Calculated properties

According to r2SCAN, LaIrAs (P6₃/mmc) has a quadrupole coupling size (As) of 26.7 MHz and a highest NQR line (As) of 13.3 MHz.
At the r2SCAN level, ScHf₂InC (P4/mmm) shows a quadrupole coupling size (Hf) of 5001 MHz, a highest NQR line (Hf) of 1068 MHz, a field gradient Vzz (In) of 0.19 ×10²¹ V/m², a field gradient's asymmetry (In) of 0.00, a quadrupole coupling size (In) of 3.56 MHz and a highest NQR line (In) of 0.594 MHz.